r²SCAN gives a sheet of ordered In0.5Ga0.5S (strained +2% along both in-plane axes) (remark: doubtful) a hole mass (harmonic mean over directions) of 2.776 m_e.
mBJ predicts that MgCd2Zn2S5 in R3m (at 2 GPa) has a hole mass (harmonic mean over directions) of 0.734 m_e.